Computed values

Compound & Symmetry & Case & Method & CBM depth below vacuum [eV] \\
\hline
Cs2KRhCl6 & Fm-3m & (110) surface, 7.4 Å film & r2SCAN meta-GGA & 3.6 \\
IrF4 & Fdd2 & (100) facet, 7.0 Å thin film & HISS & 6.7 \\